Relaxed structures from a DFT study of Rh on Y's site in YAl3N4 (Cm)

They can include metastable forms and reference structures, such as a clean host or a free molecule. Learned potentials proposed many of the starting structures, and made any amorphous part.

A periodic cell (Al27N36RhY8, charge +3, atomic moments summing to 0.9 μB), relaxed in r2SCAN with forces of up to 0.45 eV/Å left:
72
Lattice="0 -9.8123 0 9.1326 0 5.0285 -8.6343 -4.9061 5.0669" pbc="T T T"
Y 0.037 -6.587 0.026
Y 0.038 -3.222 0.023
N 0.134 -8.448 1.265
N 0.156 -4.903 1.294
N 0.132 -1.367 1.266
Al 1.948 -8.229 2.084
Al 1.861 -4.903 2.077
Al 1.944 -1.585 2.079
Al -1.425 -11.405 2.431
Al -1.426 -8.221 2.429
Al -1.345 -4.905 2.394
N -1.178 -6.578 3.346
N -1.201 -9.812 3.411
N 4.728 -4.909 3.427
N -1.183 -3.234 3.354
N 4.771 -8.194 3.468
N 4.768 -1.625 3.467
N 1.312 -8.187 3.889
N 1.299 -4.907 3.933
N 1.305 -1.628 3.883
N -4.623 -9.815 3.98
N -4.631 -6.522 4.008
N -4.636 -3.294 4.008
Al 0.421 -9.813 4.449
Al 0.432 -6.55 4.41
Al 0.428 -3.266 4.411
Al -5.513 -11.446 4.494
Al -5.51 -8.182 4.493
Al 6.352 -8.116 4.51
Al 6.351 -4.909 4.463
Al 6.348 -1.703 4.512
Al -5.479 -4.91 4.579
Y -2.685 -9.82 5.066
Y 3.231 -8.16 5.062
Y -2.645 -6.53 5.056
Y 3.222 -4.91 5.05
Y -2.656 -3.292 5.058
Y 3.225 -1.656 5.057
N -2.561 -11.473 6.395
N 3.324 -9.818 6.379
N -2.561 -8.166 6.393
N -5.847 -11.475 6.524
N 0.101 -9.816 6.479
N 5.999 -8.175 6.496
N -5.844 -8.148 6.522
N 0.124 -6.557 6.492
N 3.316 -6.515 6.452
N -2.476 -4.912 6.477
N 6.006 -4.906 6.499
N 0.129 -3.261 6.491
N 3.313 -3.299 6.451
N 5.997 -1.641 6.497
N -5.734 -4.906 6.553
Al -0.851 -11.443 7.141
Al 5.019 -9.814 7.135
Al -0.852 -8.191 7.141
Al -0.743 -4.908 7.101
Al 5.044 -6.517 7.157
Al 5.04 -3.298 7.158
Al 1.82 -13.017 7.504
Al -4.026 -11.459 7.521
Al 1.849 -9.816 7.497
Al -4.026 -8.172 7.519
Al 1.821 -6.612 7.5
Al -3.986 -4.909 7.547
N 1.984 -11.433 8.506
N 1.986 -8.197 8.503
N 1.842 -4.91 8.658
N -1.375 -11.44 9.024
N -1.377 -8.189 9.023
N -1.204 -4.909 9.121
Rh 0.518 -4.91 10.074

A periodic cell (Al27N36RhY8, charge -2, atomic moments summing to 1.7 μB), relaxed in r2SCAN with forces of up to 0.19 eV/Å left:
72
Lattice="0 -9.8123 0 9.1326 0 5.0285 -8.6343 -4.9061 5.0669" pbc="T T T"
N 0.128 -4.906 1.239
N 0.112 -8.33 1.382
N 0.113 -1.48 1.381
Al 1.805 -4.906 2.045
Al 1.806 -8.257 2.073
Al 1.806 -1.556 2.072
Al -1.346 -11.383 2.441
Al -1.347 -8.237 2.442
Al -1.316 -4.904 2.4
N 4.755 -8.181 3.448
N -1.215 -6.543 3.407
N 4.706 -4.907 3.437
N -1.212 -3.264 3.406
N 4.756 -1.633 3.447
N -1.267 -9.811 3.527
N 1.274 -4.906 3.932
N 1.28 -11.435 3.977
N -4.656 -9.809 3.966
N 1.28 -8.188 3.977
N -4.634 -6.538 3.98
N -4.635 -3.269 3.98
Al -5.536 -11.455 4.472
Al 0.373 -9.812 4.495
Al -5.536 -8.166 4.472
Al 6.382 -8.209 4.485
Al 0.389 -6.551 4.451
Al -5.6 -4.905 4.482
Al 6.35 -4.905 4.468
Al 0.391 -3.259 4.451
Al 6.383 -1.601 4.485
Y 3.228 -8.191 5.016
Y 3.229 -1.621 5.016
Y -8.604 -11.627 5.069
Y -2.763 -9.813 5.094
Y -8.604 -7.998 5.071
Y -2.688 -6.537 5.051
Y 3.199 -4.902 5.057
Y -2.687 -3.279 5.051
N -2.578 -11.465 6.412
N 3.347 -9.811 6.376
N -2.578 -8.163 6.413
N 3.37 -6.571 6.357
N -2.519 -4.908 6.403
N 3.367 -3.239 6.36
N -5.844 -11.466 6.522
N 0.086 -9.812 6.529
N -5.843 -8.16 6.522
N 6.013 -8.184 6.522
N 0.092 -6.561 6.482
N 6.011 -4.903 6.498
N 0.091 -3.252 6.483
N 6.012 -1.623 6.521
N -5.742 -4.907 6.591
Al 5.045 -9.809 7.128
Al 5.055 -6.545 7.13
Al 5.054 -3.262 7.131
Al -0.87 -11.452 7.156
Al -0.869 -8.173 7.156
Al -0.81 -4.905 7.221
Al -4.055 -11.465 7.526
Al 1.867 -9.811 7.503
Al -4.055 -8.161 7.528
Al 1.851 -6.563 7.466
Al -3.992 -4.907 7.527
Al 1.848 -3.248 7.47
N 2.075 -4.907 8.262
N 2.01 -11.435 8.453
N 2.009 -8.186 8.454
N -1.418 -11.447 9.025
N -1.417 -8.175 9.025
N -1.399 -4.905 9.032
Rh 0.771 -4.903 9.874

A periodic cell (Al27N36RhY8, charge -3, atomic moments summing to 0.8 μB), relaxed in r2SCAN with forces of up to 0.21 eV/Å left:
72
Lattice="0 -9.8123 0 9.1326 0 5.0285 -8.6343 -4.9061 5.0669" pbc="T T T"
Y 0.001 -6.767 0.033
Y 0.003 -3.047 0.033
N 0.146 -4.907 1.212
N 0.283 -8.35 1.418
N 0.28 -1.459 1.414
Al 1.82 -4.907 2.03
Al 1.933 -8.265 2.113
Al 1.931 -1.547 2.111
Al -1.321 -11.28 2.324
Al -1.322 -8.342 2.321
Al -1.292 -4.906 2.389
N -1.182 -6.579 3.346
N -1.183 -3.23 3.345
N 4.719 -4.908 3.444
N -1.217 -9.811 3.546
N 4.756 -8.169 3.454
N 4.752 -1.648 3.453
N 1.262 -4.906 3.907
N -4.665 -13.091 3.999
N 1.359 -11.436 4.011
N -4.672 -9.811 4.003
N 1.362 -8.189 4.014
N -4.667 -6.531 4
Al 0.409 -6.576 4.419
Al 0.408 -3.237 4.418
Al -5.551 -11.46 4.505
Al 0.428 -9.812 4.501
Al -5.552 -8.164 4.504
Al 6.417 -8.209 4.498
Al 6.35 -4.905 4.469
Al 6.412 -1.605 4.499
Al -5.644 -4.907 4.553
Y -2.682 -6.569 4.976
Y 3.175 -4.905 5.027
Y -2.681 -3.25 4.977
Y 3.284 -11.449 5.088
Y -2.739 -9.815 5.083
Y 3.288 -8.177 5.088
Rh 8.485 -9.806 5.21
N -2.532 -4.91 6.277
N -2.564 -11.472 6.396
N 3.303 -9.813 6.431
N -2.565 -8.159 6.397
N 3.315 -6.508 6.401
N 3.315 -3.304 6.405
N -5.799 -11.45 6.541
N 0.088 -9.813 6.541
N -5.8 -8.174 6.54
N 0.098 -6.552 6.471
N 6.002 -4.904 6.518
N 0.098 -3.263 6.471
N 5.907 -8.158 6.559
N -5.659 -4.906 6.593
N 5.911 -1.649 6.552
Al -0.828 -4.908 7.087
Al -0.865 -11.456 7.158
Al 5.006 -9.81 7.166
Al -0.865 -8.17 7.159
Al 5.01 -6.52 7.158
Al 5.011 -3.288 7.158
Al -4.025 -11.463 7.532
Al 1.828 -9.814 7.547
Al -4.028 -8.165 7.531
Al 1.835 -6.49 7.548
Al -3.906 -4.907 7.536
Al 1.833 -3.325 7.551
N 1.98 -11.462 8.496
N 1.979 -8.165 8.495
N 1.934 -4.907 8.52
N -1.568 -4.909 8.794
N -1.431 -11.424 9.012
N -1.43 -8.197 9.014

A periodic cell (Al54N72RhY17), relaxed in r2SCAN:
144
Lattice="-6.4205 -3.2708 -10.0826 -5.9223 -11.4476 0.0128 -11.8446 6.5415 0.0256" pbc="T T T"
Y -12.32 -8.265 -10.063
Y -12.309 -11.684 -10.041
Y -18.227 0.243 -10.033
N -12.185 -9.951 -8.762
N -18.125 -1.492 -8.761
N -18.091 -8.163 -8.733
N -12.189 -6.587 -8.743
N -18.123 -4.862 -8.746
N -12.213 -3.287 -8.744
N -12.2 -0.005 -8.738
N -12.207 -13.361 -8.633
N -15.435 -9.83 -8.599
N -21.308 -8.174 -8.58
N -9.534 -8.191 -8.623
N -15.444 -6.536 -8.604
N -21.392 -4.953 -8.596
N -9.524 -4.897 -8.617
N -15.467 -3.24 -8.612
N -9.521 -1.658 -8.617
N -15.479 0.058 -8.614
N -18.14 1.922 -8.628
Al -10.489 -9.857 -7.997
Al -16.392 -8.182 -7.99
Al -10.489 -6.557 -7.994
Al -16.419 -4.889 -7.995
Al -10.512 -3.279 -7.989
Al -16.429 -1.578 -7.997
Al -10.49 -0.008 -7.997
Al -22.315 -6.624 -7.926
Al -16.404 1.732 -7.947
Al -13.657 -9.867 -7.638
Al -19.558 -8.17 -7.607
Al -13.674 -6.56 -7.635
Al -19.602 -4.897 -7.627
Al -7.79 -4.814 -7.597
Al -13.693 -3.27 -7.631
Al -7.784 -1.728 -7.595
Al -19.598 -1.588 -7.636
Al -13.689 0.013 -7.631
N -13.524 -11.503 -6.651
N -13.532 -8.214 -6.655
N -7.619 -6.491 -6.675
N -19.476 -3.24 -6.66
N -19.462 -6.529 -6.633
N -13.567 -4.921 -6.644
N -13.573 -1.627 -6.644
N -13.537 1.641 -6.637
N -7.695 -3.27 -6.505
N -11.034 -9.83 -6.119
N -16.96 -8.18 -6.119
N -11.048 -6.547 -6.121
N -16.981 -4.891 -6.129
N -11.093 -3.276 -6.133
N -16.984 -1.608 -6.132
N -5.096 -1.649 -6.092
N -11.044 -0.012 -6.124
N -16.961 1.657 -6.079
Al -11.919 -11.467 -5.605
Al -11.924 -8.194 -5.613
Al -17.849 -6.541 -5.615
Al -6.014 -6.514 -5.624
Al -11.957 -4.919 -5.614
Al -6.028 -3.264 -5.562
Al -17.864 -3.247 -5.629
Al -11.961 -1.633 -5.615
Al -11.925 1.63 -5.608
Y -9.094 -9.813 -5.029
Y -15.031 -8.18 -5.034
Y -20.921 -6.537 -4.977
Y -9.107 -6.531 -5.041
Y -15.066 -4.907 -5.025
Y -9.215 -3.27 -4.96
Y -15.067 -1.636 -5.023
Y -9.106 -0.008 -5.047
Y -15.026 1.639 -5.009
N -8.925 -11.436 -3.65
N -8.973 -8.168 -3.69
N -14.925 -6.542 -3.67
N -8.983 -4.926 -3.654
N -14.93 -3.277 -3.667
N -8.981 -1.61 -3.658
N -14.907 -0.007 -3.67
N -8.983 1.632 -3.695
N -14.885 3.267 -3.653
N -12.231 -8.181 -3.552
N -18.156 -6.56 -3.595
N -6.311 -6.524 -3.578
N -12.243 -4.913 -3.56
N -18.157 -3.241 -3.601
N -12.241 -1.647 -3.561
N -6.296 0.002 -3.562
N -12.233 1.622 -3.57
N -6.297 -3.258 -3.526
Al -7.265 -8.159 -2.944
Al -13.216 -6.54 -2.934
Al -19.031 -4.899 -2.935
Al -7.272 -4.899 -2.925
Al -13.22 -3.281 -2.935
Al -7.275 -1.629 -2.929
Al -13.201 -0.01 -2.932
Al -7.279 1.637 -2.949
Al -13.178 3.258 -2.922
Al -10.442 -8.186 -2.568
Al -16.436 -6.565 -2.593
Al -10.469 -4.926 -2.552
Al -4.516 -3.258 -2.565
Al -16.44 -3.244 -2.589
Al -10.472 -1.627 -2.558
Al -16.391 0.011 -2.555
Al -4.516 0.003 -2.594
Al -10.47 1.631 -2.58
N -10.267 -9.834 -1.578
N -10.339 -6.562 -1.566
N -16.408 -4.905 -1.626
N -4.403 -4.893 -1.592
N -10.346 -3.275 -1.583
N -16.287 -1.623 -1.58
N -4.34 -1.604 -1.585
N -10.341 0.003 -1.585
N -10.362 3.261 -1.601
N -7.803 -8.178 -1.066
N -13.808 -6.519 -1.073
N -7.836 -4.91 -1.057
N -13.809 -3.29 -1.072
N -7.829 -1.629 -1.059
N -13.762 -0.009 -1.062
N -1.694 0.001 -1.093
N -7.833 1.649 -1.077
N -13.721 3.27 -1.045
Al -8.724 -3.273 -0.553
Al -14.666 -1.635 -0.56
Al -2.727 -1.62 -0.556
Al -8.724 0.007 -0.558
Al -8.744 3.278 -0.577
Al -8.652 -9.827 -0.547
Al -8.711 -6.559 -0.546
Al -14.722 -4.903 -0.543
Al -14.631 1.645 -0.543
Y -11.87 -6.536 0.016
Rh -17.664 -4.9 -0.015
Y -11.867 -3.247 0.011
Y -5.88 -1.668 -0.001
Y -11.833 0.092 0.024
Y -5.886 1.626 -0.009

A periodic cell (Al54N72RhY17, charge +2), relaxed in r2SCAN with forces of up to 0.10 eV/Å left:
144
Lattice="-6.4205 -3.2708 -10.0826 -5.9223 -11.4476 0.0128 -11.8446 6.5415 0.0256" pbc="T T T"
Y -18.269 -9.805 -10.054
Y -12.326 -11.526 -10.047
Rh -24.14 -8.173 -10.006
Y -18.242 0.079 -10.039
N -12.186 -13.32 -8.768
N -18.115 1.874 -8.764
N -12.18 -9.87 -8.74
N -18.093 -8.167 -8.711
N -12.192 -6.56 -8.727
N -18.123 -4.888 -8.711
N -12.209 -3.28 -8.735
N -18.111 -1.577 -8.731
N -12.2 -0.008 -8.73
N -15.439 -9.819 -8.602
N -21.298 -8.174 -8.566
N -9.526 -8.185 -8.618
N -15.442 -6.538 -8.603
N -21.39 -4.932 -8.59
N -9.522 -4.902 -8.624
N -15.454 -3.261 -8.608
N -9.522 -1.645 -8.626
N -15.472 0.03 -8.612
Al -10.48 -9.822 -7.982
Al -16.391 -8.174 -7.974
Al -22.24 -6.591 -7.951
Al -10.496 -6.56 -7.982
Al -16.409 -4.901 -7.977
Al -10.519 -3.276 -7.984
Al -16.405 -1.624 -7.979
Al -10.498 0.009 -7.987
Al -16.325 1.691 -7.976
Al -13.673 -9.826 -7.637
Al -19.538 -8.173 -7.57
Al -13.678 -6.549 -7.62
Al -19.592 -4.898 -7.594
Al -7.82 -4.848 -7.635
Al -13.688 -3.277 -7.619
Al -7.821 -1.695 -7.635
Al -19.603 -1.621 -7.627
Al -13.673 -0.003 -7.61
N -13.515 -11.502 -6.7
N -7.599 -6.489 -6.717
N -13.547 -8.201 -6.629
N -19.481 -6.531 -6.591
N -13.562 -4.917 -6.621
N -7.649 -3.27 -6.618
N -19.484 -3.245 -6.616
N -13.569 -1.638 -6.628
N -13.547 1.631 -6.621
N -5.114 -1.644 -6.174
N -16.976 1.653 -6.164
N -11.033 -9.823 -6.114
N -16.968 -8.177 -6.099
N -11.038 -6.548 -6.11
N -16.976 -4.898 -6.102
N -11.064 -3.276 -6.123
N -16.965 -1.622 -6.114
N -11.043 -0.009 -6.116
Al -11.923 -11.456 -5.632
Al -11.929 -8.186 -5.598
Al -17.851 -6.539 -5.59
Al -11.944 -4.917 -5.599
Al -17.856 -3.256 -5.607
Al -6.02 -3.264 -5.617
Al -11.949 -1.639 -5.603
Al -17.847 0.013 -5.622
Al -11.929 1.627 -5.591
Y -9.089 -6.538 -5.055
Y -9.095 0.008 -5.064
Y -9.11 -9.832 -4.995
Y -15.04 -8.151 -5.003
Y -15.057 -4.908 -5.001
Y -9.156 -3.269 -5.006
Y -15.048 -1.663 -4.993
Y -3.198 -1.616 -5.002
Y -15.053 1.631 -5.018
N -8.973 -8.168 -3.689
N -8.986 -4.92 -3.685
N -8.983 -1.611 -3.693
N -14.913 -0.008 -3.672
N -8.984 1.638 -3.698
N -14.888 3.269 -3.67
N -8.906 -11.449 -3.59
N -14.947 -6.517 -3.607
N -6.31 -6.526 -3.599
N -12.254 -4.911 -3.551
N -14.953 -3.303 -3.602
N -6.294 -3.259 -3.579
N -12.258 -1.652 -3.559
N -6.286 -0.001 -3.584
N -12.235 1.624 -3.56
N -12.239 -8.174 -3.544
N -18.138 -6.552 -3.54
N -18.143 -3.253 -3.548
Al -7.278 -1.629 -2.951
Al -7.279 1.639 -2.952
Al -7.269 -8.154 -2.945
Al -13.212 -6.531 -2.908
Al -19.018 -4.905 -2.92
Al -7.277 -4.899 -2.946
Al -13.215 -3.288 -2.909
Al -13.203 -0.01 -2.932
Al -13.186 3.251 -2.927
Al -10.451 -8.173 -2.569
Al -10.47 -4.916 -2.571
Al -4.521 -3.262 -2.578
Al -10.471 -1.635 -2.579
Al -16.395 0.021 -2.564
Al -4.527 0.002 -2.573
Al -10.469 1.612 -2.581
Al -16.44 -6.596 -2.543
Al -16.448 -3.215 -2.543
N -10.273 -9.826 -1.571
N -10.341 -6.549 -1.576
N -4.41 -4.891 -1.599
N -10.345 -3.273 -1.596
N -16.293 -1.606 -1.554
N -4.349 -1.615 -1.578
N -10.34 -0.009 -1.592
N -10.363 3.241 -1.572
N -16.432 -4.904 -1.421
N -7.808 -8.16 -1.066
N -7.834 -4.901 -1.079
N -7.828 -1.634 -1.084
N -13.761 -0.01 -1.059
N -7.836 1.64 -1.082
N -13.804 -6.522 -1.041
N -13.802 -3.288 -1.039
N -1.681 0.003 -1.003
N -13.729 3.257 -1.048
Al -8.723 -6.53 -0.556
Al -8.726 -3.268 -0.567
Al -8.724 -0.003 -0.567
Al -8.732 3.263 -0.563
Al -8.687 -9.776 -0.525
Al -14.655 -4.903 -0.47
Al -2.763 -1.669 -0.532
Al -14.656 -1.628 -0.545
Al -14.642 1.627 -0.543
Y -5.909 -4.936 0.011
Y -11.839 -3.262 0.024
Y -5.902 -1.652 0.004
Y -11.825 0.031 0.024
Y -5.901 1.628 -0.001

A periodic cell (Al54N72RhY17, charge -2, atomic moments summing to 1.7 μB), relaxed in r2SCAN:
144
Lattice="-6.4205 -3.2708 -10.0826 -5.9223 -11.4476 0.0128 -11.8446 6.5415 0.0256" pbc="T T T"
Y -12.335 -8.278 -10.069
Y -12.316 -4.942 -10.067
Y -18.26 -3.168 -10.052
Y -12.321 -1.637 -10.067
Y -18.281 -9.801 -10.039
Y -18.28 -6.513 -10.044
N -12.189 -9.963 -8.782
N -18.111 -1.478 -8.768
N -12.113 -13.27 -8.665
N -18.055 -8.159 -8.708
N -12.19 -6.603 -8.741
N -18.09 -4.846 -8.737
N -12.198 -3.288 -8.726
N -12.174 0 -8.714
N -15.426 -9.825 -8.595
N -9.531 -8.197 -8.622
N -15.428 -6.528 -8.594
N -21.331 -4.933 -8.579
N -9.535 -4.916 -8.609
N -15.446 -3.235 -8.598
N -9.526 -1.646 -8.607
N -15.409 0.038 -8.587
N -18.038 1.831 -8.646
N -21.235 -8.174 -8.53
Al -10.497 -9.873 -8.018
Al -16.365 -8.179 -7.965
Al -22.294 -6.62 -7.953
Al -10.484 -6.559 -7.998
Al -16.398 -4.878 -7.978
Al -10.484 -3.28 -7.99
Al -16.423 -1.559 -7.994
Al -10.465 -0.014 -7.98
Al -16.374 1.726 -7.961
Al -7.709 -4.825 -7.653
Al -7.702 -1.722 -7.651
Al -13.642 -9.877 -7.638
Al -19.527 -8.166 -7.585
Al -13.665 -6.563 -7.624
Al -19.57 -4.886 -7.618
Al -13.676 -3.267 -7.613
Al -19.577 -1.578 -7.638
Al -13.659 0.01 -7.606
N -13.541 -8.215 -6.653
N -7.615 -6.496 -6.663
N -19.442 -3.23 -6.66
N -13.526 -11.501 -6.642
N -19.409 -6.516 -6.627
N -13.553 -4.92 -6.633
N -7.649 -3.274 -6.558
N -13.547 -1.633 -6.614
N -13.494 1.642 -6.613
N -11.054 -9.825 -6.138
N -16.932 -8.175 -6.089
N -11.053 -6.548 -6.121
N -16.954 -4.882 -6.108
N -11.064 -3.278 -6.114
N -5.09 -1.652 -6.087
N -16.969 -1.607 -6.12
N -11.024 -0.012 -6.1
N -16.935 1.648 -6.057
Al -11.915 -11.477 -5.608
Al -11.933 -8.191 -5.617
Al -17.827 -6.53 -5.578
Al -11.944 -4.914 -5.602
Al -6.005 -3.272 -5.588
Al -17.853 -3.244 -5.601
Al -11.936 -1.637 -5.589
Al -17.852 0.03 -5.6
Al -11.899 1.633 -5.581
Y -9.111 -9.788 -5.08
Y -9.11 -6.52 -5.054
Y -15.01 -8.167 -4.995
Y -20.917 -6.559 -5.019
Y -15.045 -4.903 -4.998
Y -9.151 -3.264 -4.996
Y -15.06 -1.647 -5.003
Y -9.081 -0.006 -5.031
Y -15.006 1.627 -5.009
N -8.995 -11.43 -3.759
N -9.005 -8.16 -3.709
N -8.998 -4.912 -3.663
N -8.985 -1.624 -3.654
N -14.906 -0.013 -3.659
N -8.983 1.632 -3.676
N -14.904 3.261 -3.663
N -12.261 -8.169 -3.571
N -18.17 -6.542 -3.568
N -14.936 -6.528 -3.64
N -6.327 -6.536 -3.576
N -12.253 -4.905 -3.553
N -18.173 -3.253 -3.579
N -14.935 -3.277 -3.641
N -6.319 0 -3.573
N -12.234 1.629 -3.553
N -6.325 -3.273 -3.549
N -12.241 -1.644 -3.545
Al -7.299 -8.168 -2.953
Al -13.229 -6.531 -2.905
Al -19.119 -4.895 -2.933
Al -7.285 -4.904 -2.933
Al -13.23 -3.278 -2.904
Al -7.268 -1.631 -2.929
Al -13.202 -0.008 -2.918
Al -7.272 1.631 -2.937
Al -13.201 3.269 -2.918
Al -10.476 -8.168 -2.584
Al -10.482 -4.908 -2.559
Al -4.547 -3.277 -2.585
Al -10.473 -1.628 -2.554
Al -16.4 -0.014 -2.551
Al -4.508 0.003 -2.597
Al -10.466 1.647 -2.56
Al -16.429 -6.501 -2.506
Al -16.432 -3.306 -2.507
N -10.363 -9.796 -1.606
N -10.368 -6.539 -1.576
N -4.429 -4.913 -1.603
N -10.353 -3.269 -1.571
N -16.271 -1.633 -1.569
N -4.433 -1.642 -1.615
N -10.341 0.004 -1.577
N -10.342 3.269 -1.584
N -16.336 -4.903 -1.51
N -2.092 0.002 -1.256
N -7.874 -8.157 -1.099
N -7.852 -4.903 -1.064
N -7.839 -1.629 -1.056
N -13.765 -0.007 -1.057
N -7.837 1.642 -1.068
N -13.783 3.251 -1.068
N -13.784 -6.529 -1.043
N -13.786 -3.282 -1.043
Al -8.708 -9.823 -0.584
Al -8.734 -6.551 -0.56
Al -2.781 -1.623 -0.593
Al -8.727 0.009 -0.551
Al -14.651 1.637 -0.553
Al -8.737 3.28 -0.55
Al -14.752 -4.903 -0.483
Al -8.729 -3.269 -0.549
Al -14.661 -1.639 -0.538
Rh -0.401 0.004 -0.066
Y -5.938 -8.453 -0.006
Y -11.847 3.555 0.012

A periodic cell (Al54N72RhY17, charge -3, atomic moments summing to 0.9 μB), relaxed in r2SCAN with forces of up to 0.14 eV/Å left:
144
Lattice="-6.4205 -3.2708 -10.0826 -5.9223 -11.4476 0.0128 -11.8446 6.5415 0.0256" pbc="T T T"
Y -18.307 -9.78 -10.039
Y -18.318 -6.526 -10.034
N -12.144 -10.001 -8.792
N -12.167 -6.622 -8.759
N -18.061 -4.842 -8.758
N -18.104 -1.451 -8.798
N -18.077 -8.159 -8.683
N -12.183 -3.305 -8.746
N -12.141 0.007 -8.741
N -12.165 -13.306 -8.643
N -15.406 -9.829 -8.595
N -9.515 -8.206 -8.647
N -15.414 -6.541 -8.587
N -21.312 -4.968 -8.595
N -9.531 -4.917 -8.622
N -15.432 -3.227 -8.6
N -9.515 -1.662 -8.612
N -15.402 0.068 -8.586
N -18.12 1.857 -8.648
Al -10.454 -9.905 -8.016
Al -16.369 -8.185 -7.969
Al -10.459 -6.57 -8.012
Al -16.375 -4.874 -7.977
Al -10.473 -3.292 -7.997
Al -16.421 -1.531 -8.016
Al -10.437 -0.021 -7.985
Al -22.349 -6.683 -7.871
Al -16.46 1.783 -7.905
Al -13.61 -9.895 -7.664
N -21.256 -8.189 -7.725
Al -19.57 -1.574 -7.66
Al -13.641 -6.576 -7.638
Al -19.538 -4.889 -7.625
Al -7.745 -4.825 -7.63
Al -13.66 -3.276 -7.631
Al -7.724 -1.728 -7.628
Al -13.618 0.018 -7.618
Al -19.449 -8.17 -7.414
N -13.474 -8.236 -6.691
N -7.658 -6.515 -6.662
N -13.548 -4.934 -6.652
N -19.428 -3.224 -6.689
N -13.499 -1.64 -6.659
N -13.516 -11.483 -6.64
N -19.295 -6.443 -6.578
N -13.364 1.559 -6.558
N -7.706 -3.27 -6.52
N -10.984 -9.839 -6.12
N -16.908 -8.184 -6.09
N -11.04 -6.555 -6.138
N -16.892 -4.851 -6.105
N -11.068 -3.296 -6.135
N -16.982 -1.589 -6.146
N -10.953 -0.048 -6.104
N -5.173 -1.622 -6.002
N -17.072 1.618 -6.006
Al -11.914 -11.454 -5.575
Al -11.884 -8.214 -5.633
Al -6.056 -6.527 -5.603
Al -11.939 -4.928 -5.629
Al -17.832 -3.231 -5.634
Al -11.909 -1.642 -5.615
Al -17.766 -6.507 -5.548
Al -6.054 -3.265 -5.541
Al -11.835 1.589 -5.535
Y -15.053 1.701 -5.159
Y -14.959 -8.244 -5.068
Y -20.913 -6.556 -5.088
Y -15.04 -1.548 -5.094
Y -9.026 -9.827 -5.034
Y -9.123 -6.535 -5.035
Y -15.005 -4.891 -4.975
Y -9.196 -3.287 -4.962
Y -9.041 -0.053 -5.012
N -14.867 -3.159 -3.751
N -8.917 -11.481 -3.708
N -8.988 -8.171 -3.688
N -14.864 -6.619 -3.741
N -14.887 0.085 -3.735
N -8.95 1.598 -3.683
N -14.886 3.263 -3.712
N -12.21 -8.196 -3.575
N -18.14 -6.597 -3.59
N -6.336 -6.533 -3.561
N -12.235 -4.91 -3.583
N -8.993 -4.933 -3.636
N -18.188 -3.21 -3.636
N -8.962 -1.657 -3.619
N -12.195 -1.626 -3.569
N -6.32 -3.273 -3.505
N -6.305 0.004 -3.539
N -12.174 1.616 -3.538
Al -13.184 -6.57 -2.962
Al -13.189 -3.234 -2.967
Al -13.198 0.02 -2.961
Al -13.188 3.254 -2.953
Al -7.281 -8.159 -2.938
Al -19.036 -4.923 -2.857
Al -7.277 -4.907 -2.915
Al -7.252 -1.643 -2.901
Al -7.252 1.623 -2.926
Al -16.406 -6.611 -2.654
Al -16.428 -3.183 -2.684
Al -10.449 -8.198 -2.565
Al -4.508 -3.265 -2.603
Al -16.364 0.043 -2.603
Al -4.472 -0.016 -2.602
Al -10.43 1.618 -2.564
Al -10.473 -4.928 -2.534
Al -10.453 -1.636 -2.53
N -16.287 -4.888 -2.026
N -16.243 -1.581 -1.65
N -10.299 -9.831 -1.597
N -10.355 -6.566 -1.55
N -4.395 -4.886 -1.612
N -4.376 -1.637 -1.613
N -10.305 -0.009 -1.561
N -10.294 3.24 -1.626
N -10.358 -3.288 -1.543
N -7.816 -8.191 -1.066
N -13.771 -6.514 -1.118
N -13.775 -3.282 -1.127
N -13.747 -0.005 -1.091
N -1.849 -0.007 -1.088
N -7.806 1.651 -1.056
N -13.734 3.272 -1.081
N -7.836 -4.922 -1.043
N -7.822 -1.641 -1.03
Al -14.832 -4.893 -0.833
Al -8.649 -9.88 -0.564
Al -14.653 -1.648 -0.588
Al -2.73 -1.587 -0.592
Al -14.62 1.653 -0.568
Al -8.721 3.305 -0.564
Al -8.709 -6.58 -0.535
Al -8.719 -3.286 -0.525
Al -8.699 0.009 -0.53
Rh -17.135 -4.901 -0.13
Y -5.843 -8.502 -0.019
Y -5.875 -5.038 0.005
Y -5.856 -1.69 0
Y -11.827 0.113 0.016
Y -5.857 1.627 0.008
Y -11.785 3.594 -0.02
